Q: What does hybrid DFT (HSE06) give for tetragonal Ga7As5Sb2 [I-4m2, no. 119]?
A: The theoretical E_gap is 0.87 eV.

Task: estimate the hybrid DFT (HSE06) result for orthorhombic V2Cu3Pd3 [C222, no. 21] (remark: not the ground state; doubtful).
Answer: atomic volume 14.1 Å3/atom

Task: estimate the hybrid DFT (HSE06) result for tetragonal BeHgSi2P4 [I-4, no. 82].
Answer: electron band mass 0.45 m0

Q: What does DFT (r2SCAN) give for tetragonal La2TaNb3Ru6 [I4mm, no. 107] (remark: doubtful: the cell and its end members may not have kept one structure)?
A: The mixing enthalpy with respect to P4/mmm LaNb2Ru3 and P4/mmm LaTa2Ru3 is -1.282 meV atom⁻¹.

Task: estimate the DFT (LDA) result for orthorhombic Pd3Sn [Pmmn, no. 59] (using the Cu3Sn cell parameters).
Answer: density of states within about 0.2 eV of the Fermi energy 0.333 states/eV per atom

Task: estimate the r2SCANh+SOC result for monoclinic Cu2Sc2STe3 [C2, no. 5].
Answer: theoretical lowest direct bandgap 1.050 eV

Task: estimate the OFR2 result for Nb5Pb [Cmmm].
Answer: atomic volume 18.5 Å3/atom

Q: What does HLE17 give for orthorhombic Cs2Au2Se3S [Amm2, no. 38]?
A: The theoretical lowest direct bandgap is 1.442 eV.